| crystal | symmetry | method | remark | result |
|---|---|---|---|---|
| CaSr3S4 | P4/mmm | rSCAN | doubtful | conduction-band effective mass 0.42 m₀ |
| hexagonal RhLaAs | P63/mmc | PBEsol | - | E_f -1.1 eV/atom |
| MgGa2O4 | Cmcm | PBE0-1/3 | - | θ_D from the mean sound velocity 646.7 K |
| orthorhombic Pd3Zr3TiHf2Mg3 | Cmm2 | PET-OMat-S (machine-learned potential) | - | Hill shear modulus 33.89 GPa; Hill-averaged Young's modulus 88.78 GPa; max. Γ phonon freq. (computed cell) 242.6 cm⁻¹; MgHfZrPd–MgTiZrPd mixing energy (P4mm endmembers as reference) 5.604 meV atom⁻¹; VRH Poisson's ratio 0.310; longitudinal wave speed c_L in a polycrystal 4.056 km s⁻¹ |